First-principles data

DFT-r2SCAN predicts that V5Mn2Zn3 (space group Pmmm) has a mass per unit volume of 6.78 g/cm³, a ΔE vs. competing phases of 38 meV atom⁻¹, an E_coh per atom of 3.53 eV atom⁻¹ and a density of states at the Fermi energy of 0.63 per eV per atom. HSE06+D3 gives TiNdTe3 (space group Cmcm) a mass per unit volume of 7.01 g/cm³. r2SCAN+rVV10 predicts that ZrC2O6 (space group P42/nmc) has a mass per unit volume of 3.10 g/cm³, a ΔE vs. competing phases of 110 meV atom⁻¹ and an E_coh per atom of 6.36 eV atom⁻¹. r2SCAN+U predicts that VPO4·2H2O (space group P21/c) has a mass per unit volume of 2.67 g/cm³ and a ΔE vs. competing phases of 5 meV atom⁻¹. r2SCAN+U predicts that FeKO2 (space group Pbca) has a mass per unit volume of 3.37 g/cm³ and a ΔE vs. competing phases of -57 meV atom⁻¹. DFT-r2SCAN gives OsTlO3 (space group R-3) a mass per unit volume of 8.30 g/cm³ and an E_coh per atom of 4.73 eV atom⁻¹. r2SCAN+rVV10 predicts that Y2TaTe5 (space group P-1) has a mass per unit volume of 6.63 g/cm³, a ΔE vs. competing phases of 70 meV atom⁻¹, an E_coh per atom of 4.84 eV atom⁻¹ and a density of states at the Fermi energy of 0.26 per eV per atom. DFT-r2SCAN gives NbYF6 (space group Fm-3m) a mass per unit volume of 3.18 g/cm³, a ΔE vs. competing phases of 148 meV atom⁻¹ and an E_coh per atom of 5.63 eV atom⁻¹. DFT-r2SCAN predicts that TaN2 (space group Cmcm) has a mass per unit volume of 8.35 g/cm³, a ΔE vs. competing phases of 109 meV atom⁻¹ and an E_coh per atom of 6.87 eV atom⁻¹. r2SCAN+U predicts that Ni2Rh2O5 (space group C2/m) has a mass per unit volume of 7.06 g/cm³ and a ΔE vs. competing phases of 106 meV atom⁻¹. r2SCAN+rVV10 gives Sn3SbAs (space group P-3m1) a mass per unit volume of 5.75 g/cm³, an E_coh per atom of 3.21 eV atom⁻¹ and a density of states at the Fermi energy of 0.099 per eV per atom. DFT-r2SCAN predicts that Al2Au2Zr (space group F-43m) has a mass per unit volume of 10.11 g/cm³, a ΔE vs. competing phases of 136 meV atom⁻¹, an E_coh per atom of 4.41 eV atom⁻¹ and a density of states at the Fermi energy of 0.24 per eV per atom. DFT-r2SCAN gives Ir2CoMn6 (space group C2/m) a mass per unit volume of 10.58 g/cm³, a ΔE vs. competing phases of 46 meV atom⁻¹, an E_coh per atom of 4.56 eV atom⁻¹ and a density of states at the Fermi energy of 0.29 per eV per atom. DFT-PBEsol predicts that Cr2SmSi2 (space group I4/mmm) has a mass per unit volume of 6.36 g/cm³, a ΔE vs. competing phases of 122 meV atom⁻¹ and a density of states at the Fermi energy of 0.31 per eV per atom. r2SCAN+rVV10 gives RuZrF8 (space group P21/c) a mass per unit volume of 4.78 g/cm³, a ΔE vs. competing phases of 56 meV atom⁻¹ and an E_coh per atom of 4.94 eV atom⁻¹. r2SCAN+rVV10 predicts that Ac2O2Se (space group Pnma) has a mass per unit volume of 8.43 g/cm³, a ΔE vs. competing phases of 59 meV atom⁻¹ and an E_coh per atom of 6.56 eV atom⁻¹. DFT-r2SCAN gives BaCu3PSe5 (space group P1) a mass per unit volume of 5.20 g/cm³, a ΔE vs. competing phases of 50 meV atom⁻¹, an E_coh per atom of 3.63 eV atom⁻¹ and a density of states at the Fermi energy of 0.27 per eV per atom. DFT-r2SCAN predicts that Sc3O4 (space group I4/mmm) has a mass per unit volume of 4.05 g/cm³, an E_coh per atom of 6.87 eV atom⁻¹ and a density of states at the Fermi energy of 0.214 per eV per atom. r2SCAN+rVV10 gives MoNbAlO7 (space group P2/c) a mass per unit volume of 5.05 g/cm³, a ΔE vs. competing phases of 44 meV atom⁻¹ and an E_coh per atom of 6.32 eV atom⁻¹. r2SCAN+rVV10 gives Zn4As2Se (space group P-4) a mass per unit volume of 5.59 g/cm³, a ΔE vs. competing phases of 16 meV atom⁻¹ and an E_coh per atom of 2.58 eV atom⁻¹. DFT-r2SCAN gives In5Pd7 (space group C2/m) a mass per unit volume of 10.71 g/cm³, a ΔE vs. competing phases of 33 meV atom⁻¹ and a density of states at the Fermi energy of 0.38 per eV per atom. r2SCAN+rVV10 predicts that tetragonal CdAg2I4 (space group I-42m) has a mass per unit volume of 5.41 g/cm³, a ΔE vs. competing phases of 21 meV atom⁻¹ and an E_coh per atom of 2.36 eV atom⁻¹. r2SCAN+rVV10 gives NbZrAg3S5 (space group P1) a mass per unit volume of 5.52 g/cm³, a ΔE vs. competing phases of 29 meV atom⁻¹, an E_coh per atom of 4.69 eV atom⁻¹ and a density of states at the Fermi energy of 0.11 per eV per atom. DFT-r2SCAN predicts that AgAl3As2Se2 (space group P-4m2) has a mass per unit volume of 4.33 g/cm³, a ΔE vs. competing phases of 18 meV atom⁻¹ and an E_coh per atom of 3.72 eV atom⁻¹. DFT-r2SCAN gives Mo2ZrO5 (space group C2) a mass per unit volume of 6.24 g/cm³, a ΔE vs. competing phases of 144 meV atom⁻¹, an E_coh per atom of 6.34 eV atom⁻¹ and a density of states at the Fermi energy of 0.15 per eV per atom. DFT-r2SCAN gives YSr2PSe6 (space group P-1) a mass per unit volume of 4.30 g/cm³, a ΔE vs. competing phases of 61 meV atom⁻¹ and an E_coh per atom of 4.17 eV atom⁻¹. r2SCAN+rVV10 predicts that Bi3Sn2Sc (space group P3m1) has a mass per unit volume of 7.79 g/cm³, a ΔE vs. competing phases of 42 meV atom⁻¹, an E_coh per atom of 3.38 eV atom⁻¹ and a density of states at the Fermi energy of 0.13 per eV per atom. DFT-r2SCAN predicts that 4H-SiC has a mass per unit volume of 3.22 g/cm³, a ΔE vs. competing phases of -299 meV atom⁻¹ and an E_coh per atom of 6.44 eV atom⁻¹. Experimentally, SiC (P63mc) has a density of 3.2 g/cm³ (4H). Experimentally, SiC (phase not stated) has a cohesive energy of 6.34 eV per atom (bulk 3D crystal). DFT-r2SCAN gives VPd2O6 (space group P42/mnm) a mass per unit volume of 6.42 g/cm³, a ΔE vs. competing phases of 48 meV atom⁻¹ and an E_coh per atom of 4.53 eV atom⁻¹. DFT-r2SCAN predicts that Ba2AsO4F (space group Pbcm) has a mass per unit volume of 5.01 g/cm³, a ΔE vs. competing phases of 16 meV atom⁻¹ and an E_coh per atom of 5.22 eV atom⁻¹. r2SCAN+rVV10 gives LiO2 (space group Pbca) a mass per unit volume of 2.32 g/cm³, a ΔE vs. competing phases of 72 meV atom⁻¹, an E_coh per atom of 3.41 eV atom⁻¹ and a density of states at the Fermi energy of 0.11 per eV per atom. r2SCAN+rVV10 predicts that Ni3Cu2S4 (space group P21/c) has a mass per unit volume of 5.82 g/cm³, a ΔE vs. competing phases of 66 meV atom⁻¹, an E_coh per atom of 4.27 eV atom⁻¹ and a density of states at the Fermi energy of 0.25 per eV per atom.